First-principles data

HfSiC2 (P63mc), under biaxial strain of +1.5% in the (0001) plane / GW (G₀W₀@PBEsol) / calculated smallest direct gap 1.567 eV
InCo (Pm-3m) / PW91 / net magnetic moment 0.2 μB/atom